First-principles data

r²SCAN predicts that GaSb (gallium(III) antimonide) (space group F-43m) (under (111)[11-2] shear, all other stress components relaxed) has a shortest Ga-Sb distance (among the unstrained crystal's neighbours, at the highest stress) of 2.64 Å and a longest Ga-Sb distance (among the unstrained crystal's neighbours, at the highest stress) of 2.72 Å.